DFT results

According to DFT-PBEsol, Fe on the Ti site (FeTi) (site 1 of 2) in barium metatitanate [C222$_{1}$, No. 20] (1 in every 6 substituted) has a substitutional energy of 6.24 eV.

At the MS-PBEl level, the (010) face of NbV$_{2}$W$_{3}$Mo$_{6}$ [Cmmm, No. 65] (9.4 Å slab) (remark: doubtful: it includes the strain energy of another functional's geometry) shows a specific surface energy of 3.68 J m-2.

At the DFT-PBEsol level, the (010) surface of Y3Ag2Si4 [C2/m] (4.2 Å film) shows an E$_{vac}$ − E$_{F}$ of 3.98 eV.

According to DFT-HSE06, As on the Ge site (AsGe) in thortveitite-type scandium digermanate [C2/m, No. 12] (1 in every 8 substituted) has an a-axis length of 6.511 angstrom, a b of 8.720 angstrom, a cell length c of 4.967 angstrom, an avg. dopant–NN distance (4 neighbors) of 1.806 angstrom and a change in average atomic volume of 0.583 %.

At the SCAN+rVV10 level, the (100) face of calcium fluorotitanate [C2/m, No. 12] (12.3 Å slab) shows a conduction band minimum below the vacuum level of 4.51 eV.

At the DFT-HSE06 level, Cl on the S site (ClS) (site 1 of 2) in Cu$_{2}$CdGeS$_{3}$Te [Cm, No. 8] (1 in every 12 substituted) shows a theoretical largest energy gap near the Fermi level of 1.213 eV and a theoretical energy gap between occupied and unoccupied states of 0.000 eV.

According to DFT-HSE06, the (010) face of ordered GaP$_{0.2}$Sb$_{0.8}$ [Imm2, No. 44] (10.6 Å slab) has a conduction band minimum below the vacuum level of 3.80 eV.

According to OFR2, MgLa$_{2}$NbO$_{6}$ [R$\bar{3}$, No. 148] has an electronic density of states near the Fermi level (within about 0.4 eV) of 0.418 states/eV per atom.